Computed values

Task: estimate the HSE result for Hf2ZrNi3PdAs4 [Cm].
Answer: energy of mixing from Hf2ZrNi4As4 and Hf2ZrPd4As4 in the I-42m structure 5.984 meV/atom

Q: What does B1WC give for Hf2ZrNi2Pd2As4 [Fmm2] (remark: doubtful: it includes the strain energy of another functional's geometry)?
A: The energy of mixing from Hf2ZrNi4As4 and Hf2ZrPd4As4 in the I-42m structure is 10.37 meV/atom.